* amorphous InGaZnO4 cooled from the melt at 270 K/ps, O atom (bonded to 3 In and 2 Zn at 2.14 to 2.36 Å), defect-free, quenched sample 7: HSE06 on r²SCAN geometries (remark: such values missed their lab check; a learned potential made the glass) electric quadrupole coupling constant C_Q of the O-17 nucleus 2.02 MHz